LAK ΔSCF on r2SCAN geometries run on amorphous HfO2 between TiN(001) electrodes with 5.2 more O per nm², mean line of the regular Hf atoms 3 to 5.5 Å from the metal in the amorphous HfO2 in a stack (remark: one small model of the interface; the stack has a lower, rebuilt form; the oxide's binding energies are probably too high) finished: Hf 4f binding-energy shift from gaseous HfF4 (Fermi-level reference for the solid, vacuum-level reference for the gas) = -8.65 eV